Calculated properties

monoclinic HfO2 (P21/c), S on O's site next to a vacancy of O, charge -1, spin 1/2, on the O site with 3 Hf at a mean 2.08 Å and the O site with 3 Hf at a mean 2.08 Å, about C1 symmetry, nucleus: Hf with 5 O at 2.12 to 2.37 Å and 1 S at 2.37 Å, with the most spin by PBEsol on HSE06 geometries (remark: this charge is never the stable one) → net spin on the atom (in its Voronoi cell) 0.326 electrons